First-principles data

We ran PET-OMat-S+D3(BJ) (machine-learned potential) on V4O9N in P1 (middle pair) and found that its pair interaction energy (negative = attractive) is -3.259 eV.